{"formula": "TiSe5", "sg": "Cmcm, no. 63", "case": "valence-band holes", "xc": "r2SCAN with spin–orbit coupling", "remark": "The undoped crystal's own electrons and holes change the coefficient by 10 μV/K or more up to 10¹⁹ per cm³ at 300 K, up to 10¹⁹ at 600 K and up to 10²⁰ at 900 K, and the second set's often at heavier doping and lower temperature too. Those values, of which some even have their sign reversed, hang on the gap, and on giving electrons and holes the same relaxation time. r2SCAN usually makes a gap too narrow", "S (600 K, doping 1e+18 cm⁻³) [μV/K]": -5}
{"formula": "delta-Sb2Te", "case": "electrons as charge carriers", "xc": "r2SCAN with spin–orbit coupling", "remark": "The undoped crystal's own electrons and holes change the coefficient by 10 μV/K or more up to 10¹⁹ per cm³ at 300 K, up to 10²⁰ at 600 K and up to 10²⁰ at 900 K, and the second set's often at heavier doping and lower temperature too. Those values, of which some even have their sign reversed, hang on the gap, and on giving electrons and holes the same relaxation time. r2SCAN can close a real gap", "S (600 K, doping 1e+18 cm⁻³) [μV/K]": 3, "S (600 K, doping 1e+19 cm⁻³) [μV/K]": -20}
{"formula": "Cu2Al2TeS3", "sg": "C2, no. 5", "case": "valence-band holes", "xc": "HSE06 with spin–orbit coupling", "S (600 K, doping 1e+18 cm⁻³) [μV/K]": 729, "S (600 K, doping 1e+19 cm⁻³) [μV/K]": 531, "S (600 K, doping 1e+20 cm⁻³) [μV/K]": 339, "S (600 K, doping 1e+21 cm⁻³) [μV/K]": 166}
{"formula": "TiFeCoAl", "sg": "F-43m, no. 216", "case": "valence-band holes", "xc": "HSE06 with spin–orbit coupling", "S (600 K, doping 1e+18 cm⁻³) [μV/K]": 644, "S (600 K, doping 1e+19 cm⁻³) [μV/K]": 446, "S (600 K, doping 1e+20 cm⁻³) [μV/K]": 254, "S (600 K, doping 1e+21 cm⁻³) [μV/K]": 102}